According to r²SCAN, CdBeO2 (No. 122) has a lattice contribution to the thermal conductivity at 300 K, maximized over direction (Boltzmann equation, r2SCAN functional) of 9.13 W/m-K.

At the r2SCAN+rVV10 level, Bi2SeS2 (No. 166) shows a lattice contribution to the thermal conductivity at 300 K, maximized over direction (Boltzmann equation, r2SCAN functional) of 3.12 W/m-K.